crystal, system, theory, remark, result
"solution-phase oxidation by HO₂⁻ of the Ga–As linkage in Ga(OH)₂(H₂O)–AsH₂ (a cluster mimicking GaAs, with water as solvent)", "extra explicit H2O: 3, etchant: 1 mol/L, reaction type: multistep oxidation", ωB97M-V/SMD//B3LYP-D4, this method missed its lab check; includes the metal's uptake of water; the metal may hold too few waters, "Gibbs energy of the reactant complex relative to the separated reactants (25 °C) -40.2 kJ/mol; Gibbs energy of the first intermediate relative to the separated reactants (with the bond whole and no new group other than water on the metal after the oxidant has split, 25 °C) -288.6 kJ/mol; Gibbs energy of the second transition state relative to the separated reactants (Ga-O forms, 25 °C) -263.6 kJ/mol; Gibbs energy of the second intermediate relative to the separated reactants (with the bond whole and a new group other than water on the metal after the oxidant has split, 25 °C) -269.0 kJ/mol; Gibbs energy of the third transition state relative to the separated reactants (Ga-As breaks and 2 H transfers, 25 °C) -254.9 kJ/mol; Gibbs energy of the product complex relative to the separated reactants (25 °C) -358.6 kJ/mol"
the aqueous cleavage of the Si-O bond of Si(CH3)3-OSiH3 (a cluster model of a low-k organosilicate) by water (helped by HF), "3 further explicit waters, etchant at 1 mol/L, direct path with no adduct", ωB97M-V/C-PCM//B3LYP-D4, this method missed its lab check, "Gibbs energy of the reactant complex relative to the separated reactants (25 °C) 33.5 kJ/mol; Gibbs energy of the transition state relative to the separated reactants (Si-O forms, Si-O breaks and 5 H transfers, 25 °C) 118.7 kJ/mol; Gibbs energy of the product complex relative to the separated reactants (25 °C) 44.0 kJ/mol"
"breaking of the Si-Ge bond in a cluster model of SiGe, Si(GeH₃)F₂-GeH₃, on reaction with OH⁻ in the aqueous phase", "extra explicit waters: 3, etchant: 1 M, mechanism: associative", LC-ωPBE-D3(BJ)/SMD//B3LYP-D4, this method missed its lab check, "Gibbs energy of the reactant complex relative to the separated reactants (25 °C) 44.5 kJ/mol; Gibbs energy of the first intermediate relative to the separated reactants (adduct, 25 °C) -49.1 kJ/mol; Gibbs energy of the second transition state relative to the separated reactants (Si-Ge breaks, 25 °C) -4.3 kJ/mol; Gibbs energy of the second intermediate relative to the separated reactants (with the bond broken and a new group on the center, 25 °C) -19.8 kJ/mol; Gibbs energy of the third transition state relative to the separated reactants (H transfer, 25 °C) -21.7 kJ/mol; Gibbs energy of the product complex relative to the separated reactants (25 °C) -139.9 kJ/mol"
Si–O bond cleavage in Si(OSiH₃)₂(OH)-OSiH₃ (a cluster model of SiO₂) by HF together with H₃O⁺ in aqueous solution, "3 extra explicit H2O, [preassociated etchant] = 1 M, associative mechanism", ωB97M-V/SMD//B3LYP-D4, this method missed its lab check, "Gibbs energy of the reactant complex relative to the separated reactants (25 °C) 26.1 kJ/mol; Gibbs energy of the first transition state relative to the separated reactants (Si-F forms and H transfer, 25 °C) 68.4 kJ/mol; Gibbs energy of the first intermediate relative to the separated reactants (adduct, 25 °C) 50.1 kJ/mol; Gibbs energy of the second transition state relative to the separated reactants (H transfer, 25 °C) 50.9 kJ/mol; Gibbs energy of the second intermediate relative to the separated reactants (adduct, 25 °C) 37.3 kJ/mol; Gibbs energy of the product complex relative to the separated reactants (25 °C) 19.1 kJ/mol"
"solution-phase oxidation by HO₂⁻ of the Ge–Si linkage in GeH(OH)₂–SiH₃ (a cluster mimicking SiGe, with water as solvent)", "extra explicit H2O: 3, etchant: 1 mol/L, reaction type: multistep oxidation", ωB97M-V/C-PCM//B3LYP-D4, this method missed its lab check, "Gibbs energy of the reactant complex relative to the separated reactants (25 °C) 9.9 kJ/mol; Gibbs energy of the first transition state relative to the separated reactants (Si-O forms, 25 °C) 11.6 kJ/mol; Gibbs energy of the intermediate relative to the separated reactants (with the bond whole, 25 °C) -7.3 kJ/mol; Gibbs energy of the second transition state relative to the separated reactants (Ge-O forms, Ge-Si breaks and O-O breaks, 25 °C) 16.2 kJ/mol; Gibbs energy of the product complex relative to the separated reactants (25 °C) -473.6 kJ/mol"
Si–O bond cleavage in Si(OSiH₃)(OH)F-OSiH₃ (a cluster model of SiO₂) by F⁻ in aqueous solution, "extra explicit waters: 3, etchant: 1 M, mechanism: associative", ωB97M-V/SMD//B3LYP-D4, this method missed its lab check, "Gibbs energy of the reactant complex relative to the separated reactants (25 °C) 16.3 kJ/mol; Gibbs energy of the first transition state relative to the separated reactants (Si-F forms, 25 °C) 25.1 kJ/mol; Gibbs energy of the intermediate relative to the separated reactants (adduct, 25 °C) 0.0 kJ/mol; Gibbs energy of the second transition state relative to the separated reactants (Si-O breaks, 25 °C) 69.4 kJ/mol; Gibbs energy of the product complex relative to the separated reactants (25 °C) 12.7 kJ/mol"
aqueous oxidation of the Si-Ge bond of Si(GeH3)(OH)2-GeH3 (a cluster model of SiGe) by peracetic acid with HF, "3 more explicit waters, c(etchant) = 1 mol/L, etchant preassembled, oxidation in multiple steps", r2SCAN-D4/SMD//B3LYP-D4, this method missed its lab check, "Gibbs energy of the reactant complex relative to the separated reactants (25 °C) 5.9 kJ/mol; Gibbs energy of the first transition state relative to the separated reactants (Si-O forms and H transfer, 25 °C) 58.3 kJ/mol; Gibbs energy of the intermediate relative to the separated reactants (adduct, 25 °C) 41.2 kJ/mol; Gibbs energy of the second transition state relative to the separated reactants (Ge-O forms, Si-Ge breaks and O-O breaks, 25 °C) 46.3 kJ/mol; Gibbs energy of the product complex relative to the separated reactants (25 °C) -461.7 kJ/mol"
the aqueous cleavage of the Si-Si bond of Si(SiH3)(OH)2-SiH3 (a cluster model of silicon) by water (helped by ethylenediamine), "3 further explicit waters, etchant at 1 mol/L, associative path", ωB97M-V/SMD//B3LYP-D4, this method missed its lab check, "Gibbs energy of the reactant complex relative to the separated reactants (25 °C) 1.5 kJ/mol; Gibbs energy of the first transition state relative to the separated reactants (Si-O forms and 2 H transfers, 25 °C) 52.5 kJ/mol; Gibbs energy of the first intermediate relative to the separated reactants (adduct, 25 °C) 28.5 kJ/mol; Gibbs energy of the second transition state relative to the separated reactants (Si-Si breaks, 25 °C) 31.7 kJ/mol; Gibbs energy of the second intermediate relative to the separated reactants (with the bond broken and a new group on the center, 25 °C) -0.1 kJ/mol; Gibbs energy of the third transition state relative to the separated reactants (H transfer, 25 °C) 1.7 kJ/mol"